First-principles data

Task: estimate the WC result for Ru₃Rh in Pmm2.
Answer: density of states within about 0.2 eV of the Fermi energy 0.900 states/eV per atom and average Fermi velocity 5.050 10⁵ m/s

Experiment gives TiO2 (rutile, P42/mnm) a shear modulus of 110 GPa (298 K) and a Young's modulus of 283 GPa (ceramic).
Q: What does MACE-MPA-0 (machine-learned potential) give for TiO2 in P3221?
A: The isotropic shear modulus μ (Hill approximation) is 15.78 GPa, the Hill Young's modulus EH is 41.04 GPa, the elastic stiffness constant C11 is 56.99 GPa, the elastic stiffness constant C12 is 21.23 GPa, the elastic stiffness constant C13 is 23.35 GPa and the elastic stiffness constant C33 is 58.23 GPa.